Simulation summary

GGA-PBEsol run on As₈Cd₄GeSn₃ (I-4m2) finished: energy relative to the composition-weighted average of CdGeAs₂ and CdSnAs₂ in their P-4m2 forms = 4.331 meV per atom